1. elementary step acac* + NH₃* -> Hacac* + NH₂* on the Rh(100) surface, Hacac: acetylacetone (enol), acac: acetylacetonate: RPBE//rev-vdW-DF2 (remark: not checked against measurements) reaction energy (each species adsorbed separately) 0.02 eV
2. the reaction CH3OH* → CH3* + OH* on Ir(111) precovered with 1.9 (Cp) per nm², 1.61 nm² cell: optB88-vdW//rev-vdW-DF2 (remark: not checked against measurements; the layer has a lower arrangement that the search missed) reaction energy (each species adsorbed separately) -0.19 eV
3. the reaction Al(C2H5)Br* → Al(C2H5)* + Br* on Al-terminated D023-ZrAl3(110): optB88-vdW//rev-vdW-DF2 (remark: this method puts whole depositions too far uphill) reaction energy (each species adsorbed separately) -0.06 eV
4. amorphous SiO₂ with 4.1 × 10¹⁴ OH groups/cm², reaction O-H* + O-SnI3* → (O)2SnI2* + HI (later ligand exchange; following O-H* + SnI4 → O-SnI3* + HI; the grafted Sn is bonded to one O of the surface), 1.45 nm² cell: RPBE//r²SCAN+rVV10 (remark: not checked against measurements; one patch of a glass that a learned potential made) reaction energy (to the separated products) 1.11 eV, reaction energy (to the adsorbed products, before desorption) 1.29 eV, desorption energy of the gaseous product -0.18 eV
5. hydroxylated monoclinic HfO₂(001), with 7.6 bridging OH per nm², reaction O-H* + SiH3(NiPr2) → O-SiH3* + HNiPr2 (first ligand exchange), 1.06 nm² cell: r²SCAN+rVV10 (remark: not checked against measurements; other bonds change too) reaction energy (from the separated reactants to the separated products) -0.85 eV, reaction energy (from the separated reactants to the adsorbed products, before desorption) -1.63 eV, desorption energy of the gaseous product 0.78 eV
6. N₂O* → NO* + N* on Mo(110) precovered with 1.8 CH₂CHCHCH₂/nm², 1.12 nm² cell: rev-vdW-DF2 (remark: not checked against measurements; the layer rearranges into a higher form than its reference, and a lower one may exist; an adsorbed state may be short-lived; it may split as it lands; the layer rearranges into a lower form than its reference; the layer has a lower arrangement that the search missed) reaction energy (each species adsorbed separately) -2.29 eV
7. the reaction Hf(NH2)(Cp)* → Hf(Cp)* + NH2* on Hf/N-terminated HfN(100): RPBE//rev-vdW-DF2 (remark: this method puts whole depositions too far uphill) reaction energy (each species adsorbed separately) 0.83 eV
8. PF₃(ads) → PF₂(ads) + F(ads) on Al-terminated NiAl(100): r²SCAN+rVV10//rev-vdW-DF2 (remark: not checked against measurements; an adsorbate has partly split) reaction energy (each species adsorbed separately) -1.79 eV
9. H stripping from SiH₃N(C(CH₃)(NCH(CH₃)₂))(CH(CH₃)₂)* to SiH₂N(C(CH₃)(NCH(CH₃)₂))(CH(CH₃)₂)* + H* on NiSi(010) with Ni/Si termination (axes b < a < c): optB88-vdW//rev-vdW-DF2 (remark: not checked against measurements; a lower, chelated state may have been missed) reaction energy (each species adsorbed separately) -0.77 eV
10. non-crystalline GeS₂, reaction Ge-S + HBr → Ge-Br + H-S of one molecule with one Ge-S bond, at one 2.21 Å bond picked as typical, with the attacked Ge bonded to 4 S, and the leaving S to 2 Ge at an angle of 98° to the bond: PBE0-D3(BJ) on r²SCAN+rVV10 geometries (remark: the same calculation in r2SCAN+rVV10 missed its lab check on reaction energies; a learned potential made the glass; other bonds change too) reaction energy (from the free gas and the empty glass, negative if favourable) -0.12 eV
11. hydroxylated α-Al2O3(0001), with 15.3 bridging OH per nm², reaction O-H* + O-MoCl4* → (O)2MoCl3* + HCl (later ligand exchange; following O-H* + MoCl5 → O-MoCl4* + HCl; the grafted Mo is bonded to one O of the surface), 1.37 nm² cell: rev-vdW-DF2//r²SCAN+rVV10 (remark: not checked against measurements) reaction energy (to the separated products, at the best site found) 0.33 eV
12. elementary step CF₂C(O)CHC(CF₃)O* → CF₃C(O)CHC(CF)O* + F* on the Al/Cu-terminated θ-CuAl₂(101) surface: rev-vdW-DF2 (remark: not checked against measurements) reaction energy (each species adsorbed separately) -2.23 eV